DFT results

HSE06 on r²SCAN+rVV10 geometries predicts that the 180° domain wall on the (10-10) plane in wurtzite Zn0.917Be0.083O (IDB*-type inversion domain wall (zigzag), one random occupation of a 216-site cell) (remark: not checked against measurements) has a DW energy of 144 mJ/m² and a mean domain-wall motion barrier (rigid planar wall, one step) of 240 mJ/m².

RPA@r²SCAN on r²SCAN+rVV10 geometries predicts that the 180° domain wall on (100) in polar orthorhombic (Pca21) HfO2 (with the tetragonal pattern reversed and the polar layers in register) (remark: not checked against measurements; in a short cell, with convergence untested) has a DW energy of 282 mJ/m² and a wall-migration energy barrier for a single step of the entire wall, with O moving across the cation plane of 36.0 mJ/m².

GGA-PBEsol predicts that the 180° domain wall on the (21-30) plane in wurtzite BN (an IDB* broken by a kink at every 2.5 cells, which steps forward by shifting these kinks along, with both directions across the polar axis strained by +2%) (remark: not checked against measurements) has a DW energy of 843.3 mJ/m², a domain-wall migration barrier per unit area of 594.7 mJ/m² and a polarization change across the domain wall of 413.5 μC/cm².

r²SCAN on r²SCAN+rVV10 geometries gives the 180° domain wall on (21-30) in wurtzite Ga0.685Sc0.315N (an IDB* with a kink every 2½ cells, whose step moves those kinks, one random arrangement of 216 sites) (remark: not checked against measurements) a DW energy of 245 mJ/m².

HSE06 on r²SCAN+rVV10 geometries gives the 180° domain wall on (010) in polar orthorhombic (Pca21) Zr0.821Ce0.179O2 (with the tetragonal pattern reversed and the polar layers in register, which is locally Pbca, one random arrangement of 168 sites) (remark: not checked against measurements) a DW energy of 13 mJ/m² and a mean barrier for the wall to move one step, held flat (with oxygen crossing the cation plane) of 302 mJ/m².

HSE06 on r²SCAN+rVV10 geometries predicts that the 180° domain wall on the (11-20) plane in wurtzite Zn0.667Mg0.333O (armchair inversion domain boundary, single random configuration of 240 sites) (remark: not checked against measurements) has a DW energy of 153 mJ/m² and a mean domain-wall motion barrier (rigid planar wall, one step) of 120 mJ/m².

r²SCAN+rVV10 predicts that the 180° domain wall on (010) in polar orthorhombic (Pca21) ZrO2 (Pbca-type wall configuration (polar layers in register, tetragonal pattern reversed) at a biaxial strain of -1% across the polar axis) (remark: not checked against measurements) has a DW energy of -41.8 mJ/m², a wall-migration energy barrier for a single step of the entire wall, with O moving across the cation plane of 171.0 mJ/m², a polarisation change across the domain wall, with oxygen crossing the cation plane of 130.8 μC/cm² and a wall-normal expansion of -4 pm.

HSE06 on r²SCAN+rVV10 geometries predicts that the 180° domain wall on (11-20) in wurtzite ZnS (the armchair inversion boundary, at +2% biaxial strain across the polar axis) (remark: not checked against measurements) has a DW energy of 135.2 mJ/m² and a domain-wall migration barrier per unit area of 114.1 mJ/m².

GGA-PBEsol predicts that the 180° domain wall on the (21-30) plane in wurtzite GaN (IDB* with kinks 2.5 u.c. apart, migration step = shift of the existing kinks) (remark: not checked against measurements) has a DW energy of 363.6 mJ/m², a domain-wall migration barrier per unit area of 200.5 mJ/m² and a polarization change across the domain wall of 267.6 μC/cm².

r²SCAN+rVV10 gives the 180° domain wall on (010) in polar orthorhombic (Pca21) Hf0.917Y0.042Nb0.042O2 (with the tetragonal pattern kept and the polar layers in register, one random arrangement of 216 sites) (remark: not checked against measurements; the walls aren't all flat) a DW energy of 385 mJ/m² and a mean barrier for the wall to move one step, held flat (with oxygen staying in its cation tetrahedron) of 90 mJ/m².

LDA on r²SCAN+rVV10 geometries gives the 180° domain wall on (21-30) in wurtzite ZnO (an IDB* with a kink every 2½ cells, whose step moves those kinks, at +2% biaxial strain across the polar axis) (remark: not checked against measurements) a DW energy of 183.9 mJ/m² and a domain-wall migration barrier per unit area of 71.3 mJ/m².

HSE06 on r²SCAN+rVV10 geometries predicts that the 180° domain wall on (31-40) in wurtzite InN (an IDB* with a kink every 3½ cells, whose step moves those kinks, at +2% biaxial strain across the polar axis) (remark: not checked against measurements) has a DW energy of 199.8 mJ/m² and a domain-wall migration barrier per unit area of 80.7 mJ/m².

r²SCAN+rVV10 predicts that the 180° domain wall on (10-10) in wurtzite Ga0.565Sc0.435N (the zigzag inversion boundary IDB*, one random arrangement of 216 sites) (remark: not checked against measurements) has a DW energy of 212 mJ/m² and a mean domain-wall motion barrier (rigid planar wall, one step) of 241 mJ/m².

HSE06 on r²SCAN+rVV10 geometries gives the 180° domain wall on the (10-10) plane in wurtzite Al0.667Y0.333N (IDB*-type inversion domain wall (zigzag), one random occupation of a 216-site cell) (remark: not checked against measurements) a DW energy of 119 mJ/m² and a mean domain-wall motion barrier (rigid planar wall, one step) of 350 mJ/m².

LDA on r²SCAN+rVV10 geometries predicts that the 180° domain wall on (10-10) in wurtzite GaP (the zigzag inversion boundary IDB*) (remark: not checked against measurements) has a DW energy of 255.7 mJ/m² and a domain-wall migration barrier per unit area of 524.0 mJ/m².

LDA on r²SCAN+rVV10 geometries predicts that the 180° domain wall on the (10-10) plane in wurtzite Ga0.870B0.130N (IDB*-type inversion domain wall (zigzag), one random occupation of a 216-site cell) (remark: not checked against measurements) has a DW energy of 357 mJ/m² and a mean domain-wall motion barrier (rigid planar wall, one step) of 631 mJ/m².

LDA on r²SCAN+rVV10 geometries predicts that the 180° domain wall on the (11-20) plane in wurtzite MgTe (armchair domain wall between opposite polarities, +3% biaxial strain transverse to the polar axis) (remark: not checked against measurements) has a DW energy of 61.6 mJ/m² and a domain-wall migration barrier per unit area of 62.0 mJ/m².

PBEsol on r²SCAN+rVV10 geometries gives the 180° domain wall on (10-10) in wurtzite Al0.741Zn0.130Hf0.130N (the zigzag inversion boundary IDB*, one random arrangement of 216 sites) (remark: not checked against measurements) a DW energy of 177 mJ/m² and a mean domain-wall motion barrier (rigid planar wall, one step) of 331 mJ/m².

HSE06 on r²SCAN+rVV10 geometries predicts that the 180° domain wall on (010) in polar orthorhombic (Pca21) Hf0.5Zr0.5O2 (with the tetragonal pattern reversed and the polar layers in register, which is locally Pbca, cations ordered in planes that alternate along c, at -2% biaxial strain across the polar axis) (remark: not checked against measurements) has a DW energy of -50.9 mJ/m² and a rigid-wall hopping barrier for one step, O staying in its cation tetrahedron of 410.9 mJ/m².

PBEsol on r²SCAN+rVV10 geometries gives the 180° domain wall on the (10-10) plane in wurtzite Al0.250Ga0.750N (IDB*-type inversion domain wall (zigzag), one random occupation of a 216-site cell) (remark: not checked against measurements) a DW energy of 308 mJ/m² and a mean domain-wall motion barrier (rigid planar wall, one step) of 529 mJ/m².

HSE06 on r²SCAN+rVV10 geometries predicts that the 180° domain wall on the (21-30) plane in wurtzite LiI (IDB* with kinks 2.5 u.c. apart, migration step = shift of the existing kinks) (remark: not checked against measurements) has a DW energy of 24.2 mJ/m² and a domain-wall migration barrier per unit area of 18.4 mJ/m².

r²SCAN predicts that the 180° domain wall on the (21-30) plane in wurtzite AlN (an IDB* broken by a kink at every 2.5 cells, which steps forward by shifting these kinks along, with both directions across the polar axis strained by -1%) (remark: not checked against measurements) has a DW energy of 292 mJ/m², a domain-wall migration barrier per unit area of 222.4 mJ/m² and a polarization change across the domain wall of 278.8 μC/cm².

GGA-PBEsol gives the 180° domain wall on (10-10) in wurtzite MgSe (the zigzag inversion boundary IDB*, at +3% biaxial strain across the polar axis) (remark: not checked against measurements) a DW energy of 53.1 mJ/m², a domain-wall migration barrier per unit area of 105.2 mJ/m² and a polarization change across the domain wall of 87.7 μC/cm².

r²SCAN+rVV10 predicts that R3c-LiNb0.364Ta0.636O3, 180° wall on (11-20) (the Y wall, one random arrangement of 220 sites) (remark: not checked against measurements) has a DW energy of 112 mJ/m² and a mean domain-wall motion barrier (rigid planar wall, one step) of 29 mJ/m².

PBEsol on r²SCAN+rVV10 geometries predicts that the 180° domain wall on the (11-20) plane in wurtzite Al0.667Y0.333N (armchair inversion domain boundary, single random configuration of 240 sites) (remark: not checked against measurements) has a DW energy of 193 mJ/m² and a mean domain-wall motion barrier (rigid planar wall, one step) of 154 mJ/m².

LDA on r²SCAN+rVV10 geometries predicts that the 180° domain wall on the (31-40) plane in wurtzite BeO (an IDB* broken by a kink at every 3.5 cells, which steps forward by shifting these kinks along, with both directions across the polar axis strained by +2%) (remark: not checked against measurements) has a DW energy of 249.8 mJ/m² and a domain-wall migration barrier per unit area of 130.5 mJ/m².

r²SCAN+rVV10 gives the 180° domain wall on (21-30) in wurtzite AlP (an IDB* with a kink every 2½ cells, whose step moves those kinks, at -3% biaxial strain across the polar axis) (remark: not checked against measurements) a DW energy of 297.5 mJ/m², a domain-wall migration barrier per unit area of 194.8 mJ/m², a critical field for barrierless motion of the entire domain wall at 0 K of 30 MV/cm and a polarization change across the domain wall of 198.1 μC/cm².

LDA on r²SCAN+rVV10 geometries predicts that the 180° domain wall on the (31-40) plane in wurtzite SiC (an IDB* broken by a kink at every 3.5 cells, which steps forward by shifting these kinks along, with both directions across the polar axis strained by -4%) (remark: not checked against measurements) has a DW energy of 660 mJ/m² and a domain-wall migration barrier per unit area of 346.3 mJ/m².

LDA on r²SCAN+rVV10 geometries gives the 180° domain wall on (10-10) in R3c LiTaO3 (the X wall, at -2% biaxial strain across the polar axis) (remark: not checked against measurements; the cell's two walls differ) a DW energy of 92.4 mJ/m² and a domain-wall migration barrier per unit area of 25.8 mJ/m².

PBEsol on r²SCAN+rVV10 geometries predicts that the 180° domain wall on (10-10) in wurtzite Ga0.833In0.167N (the zigzag inversion boundary IDB*, one random arrangement of 216 sites) (remark: not checked against measurements) has a DW energy of 289 mJ/m² and a mean domain-wall motion barrier (rigid planar wall, one step) of 529 mJ/m².

GGA-PBEsol gives the 180° domain wall on the (110) plane in tetragonal PbTiO3 (remark: not checked against measurements) a DW energy of 197.1 mJ/m², a domain-wall migration barrier per unit area of 158.7 mJ/m² and a polarization change across the domain wall of 204.2 μC/cm².

PBEsol on r²SCAN+rVV10 geometries predicts that the 180° domain wall on the (11-20) plane in wurtzite Zn0.917Be0.083O (armchair inversion domain boundary, single random configuration of 240 sites) (remark: not checked against measurements) has a DW energy of 194 mJ/m² and a mean domain-wall motion barrier (rigid planar wall, one step) of 137 mJ/m².